{"compound": "(010) AlBN2 surface", "space_group": "Cm", "system": "6.8 Å film", "method": "GGA-PBEsol", "mean distance to the nearest neighbour [Å]": 1.564, "distance between the film's outermost nuclei [Å]": 5.651, "shortest distance between two atoms [Å]": 1.440}
{"compound": "Cr", "space_group": "Im-3m", "system": "(110) surface, 10.0 Å film", "method": "GGA-PBEsol", "remark": "doubtful", "mean distance to the nearest neighbour [Å]": 2.384, "distance between the film's outermost nuclei [Å]": 7.822, "shortest distance between two atoms [Å]": 2.370}
{"compound": "ThCd2", "system": "(11-20)-oriented slab, about 8 Å thick, with Y for the outermost Th", "method": "GGA-PBEsol", "mean distance to the nearest neighbour [Å]": 3.028, "height between the outermost atoms [Å]": 5.143, "distance from a replaced site to the nearest atom of the rest of the film [Å]": 3.202}
{"compound": "ordered InSe0.5S0.5", "space_group": "R3m", "system": "2D sheet, 4 layers", "method": "PBE+D3(BJ)", "mean distance to the nearest neighbour [Å]": 2.598, "height between the outermost atoms [Å]": 29.82, "mean spacing of the layers [Å]": 8.183}
{"compound": "Zr2VSe6", "system": "2D sheet", "method": "GGA-PBE", "mean distance to the nearest neighbour [Å]": 2.610, "height between the outermost atoms [Å]": 3.264, "lattice constant a [Å]": 3.668, "lattice constant b [Å]": 18.99, "mean distance from Zr to its 6 nearest neighbours [Å]": 2.685}
{"compound": "(010) CoFe surface", "space_group": "Cmmm", "system": "10.1 Å film", "method": "GGA-PBE", "mean distance to the nearest neighbour [Å]": 2.420, "distance between the film's outermost nuclei [Å]": 8.179, "shortest distance between two atoms [Å]": 2.378}
{"compound": "(010) ordered Co2Si0.5Ge0.5 surface", "space_group": "P21/m", "system": "5.6 Å film", "method": "GGA-PBEsol", "mean distance to the nearest neighbour [Å]": 2.333, "distance between the film's outermost nuclei [Å]": 4.183, "shortest distance between two atoms [Å]": 2.258}
{"compound": "(110) FeCoPd surface", "space_group": "I4mm", "system": "7.8 Å film", "method": "GGA-PBEsol", "mean distance to the nearest neighbour [Å]": 2.406, "distance between the film's outermost nuclei [Å]": 5.807, "shortest distance between two atoms [Å]": 2.277}
{"compound": "(110) TiNi2AuZn2 surface", "space_group": "P4mm", "system": "4.2 Å film", "method": "GGA-PBE", "mean distance to the nearest neighbour [Å]": 2.483, "distance between the film's outermost nuclei [Å]": 2.761, "shortest distance between two atoms [Å]": 2.356}
{"compound": "(001) SnGe2O6 surface", "space_group": "C2/c", "system": "8.0 Å film", "method": "GGA-PBEsol", "mean distance to the nearest neighbour [Å]": 1.826, "distance between the film's outermost nuclei [Å]": 7.286, "shortest distance between two atoms [Å]": 1.732}
{"compound": "α-silver(II) fluoride", "system": "2D sheet, 1 layer", "method": "PBE+D3(BJ)", "mean distance to the nearest neighbour [Å]": 2.105, "height between the outermost atoms [Å]": 1.835, "lattice constant a [Å]": 3.950, "lattice constant b [Å]": 5.996}
{"compound": "(0001) Mg3Sn surface", "space_group": "P63/mmc", "system": "10.3 Å film", "method": "r²SCAN", "mean distance to the nearest neighbour [Å]": 3.101, "distance between the film's outermost nuclei [Å]": 7.797, "shortest distance between two atoms [Å]": 3.095}
{"compound": "Zn2PI", "space_group": "R3m", "system": "sheet, 2 layers", "method": "PBE+D3(BJ)", "mean distance to the nearest neighbour [Å]": 2.406, "height between the outermost atoms [Å]": 10.93, "mean spacing of the layers [Å]": 7.113}
{"compound": "(11-20) InGaAl2P4 surface", "space_group": "P3m1", "system": "3.9 Å film", "method": "GGA-PBEsol", "mean distance to the nearest neighbour [Å]": 2.321, "distance between the film's outermost nuclei [Å]": 2.685, "shortest distance between two atoms [Å]": 2.286}
{"compound": "(110) Ru2ZnSi surface", "space_group": "P4/mmm", "system": "8.2 Å film", "method": "GGA-PBEsol", "mean distance to the nearest neighbour [Å]": 2.492, "distance between the film's outermost nuclei [Å]": 6.349, "shortest distance between two atoms [Å]": 2.443}
{"compound": "In2TeS", "system": "sheet", "method": "r²SCAN", "mean distance to the nearest neighbour [Å]": 2.637, "height between the outermost atoms [Å]": 5.798, "lattice constant a [Å]": 4.118, "lattice constant b [Å]": 21.23, "mean distance from S to its 3 nearest neighbours [Å]": 2.559}
{"compound": "LiNiOS", "space_group": "R3m", "system": "(11-20) surface, 4.6 Å film", "method": "GGA-PBEsol", "mean distance to the nearest neighbour [Å]": 1.931, "distance between the film's outermost nuclei [Å]": 3.232, "shortest distance between two atoms [Å]": 1.823}
{"compound": "(110) PtNiAl2 surface", "space_group": "Pmmm", "system": "8.5 Å film", "method": "GGA-PBE", "mean distance to the nearest neighbour [Å]": 2.512, "distance between the film's outermost nuclei [Å]": 6.498, "shortest distance between two atoms [Å]": 2.416}
{"compound": "KCdSb", "space_group": "P4/nmm", "system": "(100) surface, 7.2 Å film", "method": "GGA-PBEsol", "mean distance to the nearest neighbour [Å]": 3.059, "distance between the film's outermost nuclei [Å]": 5.202, "shortest distance between two atoms [Å]": 2.774}
{"compound": "Sb2Se3 (antimony selenide)", "space_group": "Pnma", "system": "2D sheet, 2 layers", "method": "PBE+D3(BJ)", "mean distance to the nearest neighbour [Å]": 2.673, "height between the outermost atoms [Å]": 11.22, "mean spacing of the layers [Å]": 5.964}
{"compound": "(10-10) InGaAlAs3 surface", "space_group": "P63mc", "system": "7.1 Å film", "method": "r²SCAN", "mean distance to the nearest neighbour [Å]": 2.457, "distance between the film's outermost nuclei [Å]": 5.497, "shortest distance between two atoms [Å]": 2.364}
{"compound": "(110) FePd3 surface", "space_group": "Pmmm", "system": "8.9 Å film", "method": "GGA-PBE", "mean distance to the nearest neighbour [Å]": 2.650, "distance between the film's outermost nuclei [Å]": 6.790, "shortest distance between two atoms [Å]": 2.578}
{"compound": "(001) α-PbO2-type tin dioxide surface", "system": "10.5 Å film", "method": "r²SCAN", "mean distance to the nearest neighbour [Å]": 2.015, "distance between the film's outermost nuclei [Å]": 9.689, "shortest distance between two atoms [Å]": 1.966}
{"compound": "(110) FePtNi2 surface", "space_group": "Pmmm", "system": "6.3 Å film", "method": "GGA-PBEsol", "mean distance to the nearest neighbour [Å]": 2.484, "distance between the film's outermost nuclei [Å]": 4.250, "shortest distance between two atoms [Å]": 2.445}
{"compound": "(101) PtCuAl4 surface", "space_group": "P4/mmm", "system": "13.4 Å film", "method": "GGA-PBEsol", "mean distance to the nearest neighbour [Å]": 2.484, "distance between the film's outermost nuclei [Å]": 11.34, "shortest distance between two atoms [Å]": 2.445}
{"compound": "TiMoSi2", "system": "(100)-oriented slab, about 8 Å thick (on the ordered crystal's own axes), with Zr for the outermost Ti", "method": "GGA-PBE", "mean distance to the nearest neighbour [Å]": 2.469, "height between the outermost atoms [Å]": 6.149, "distance from a replaced site to the nearest atom of the rest of the film [Å]": 2.629}
{"compound": "(11-20) SiC3 surface", "space_group": "R3m", "system": "4.2 Å film", "method": "GGA-PBEsol", "mean distance to the nearest neighbour [Å]": 1.553, "distance between the film's outermost nuclei [Å]": 3.144, "shortest distance between two atoms [Å]": 1.423}
{"compound": "HfSSe", "space_group": "P2/m", "system": "2D sheet, 2 layers", "method": "PBE+D3(BJ)", "mean distance to the nearest neighbour [Å]": 2.581, "height between the outermost atoms [Å]": 9.238, "mean spacing of the layers [Å]": 5.983}
{"compound": "NbP (niobium phosphide)", "space_group": "I41md", "system": "(110) surface plane, 4.7 Å film", "method": "GGA-PBEsol", "mean distance to the nearest neighbour [Å]": 2.484, "distance between the film's outermost nuclei [Å]": 3.776, "shortest distance between two atoms [Å]": 2.451}
{"compound": "(010) MgCdZn2O4 surface", "space_group": "Cm", "system": "8.3 Å film", "method": "GGA-PBEsol", "mean distance to the nearest neighbour [Å]": 1.954, "distance between the film's outermost nuclei [Å]": 7.018, "shortest distance between two atoms [Å]": 1.873}
{"compound": "(0001) α-quartz germanium dioxide surface", "system": "5.7 Å film", "method": "r²SCAN", "mean distance to the nearest neighbour [Å]": 1.695, "distance between the film's outermost nuclei [Å]": 4.846, "shortest distance between two atoms [Å]": 1.629}
{"compound": "(111) cuprite cuprous oxide surface", "system": "10.0 Å film", "method": "GGA-PBE", "mean distance to the nearest neighbour [Å]": 1.859, "distance between the film's outermost nuclei [Å]": 8.791, "shortest distance between two atoms [Å]": 1.832}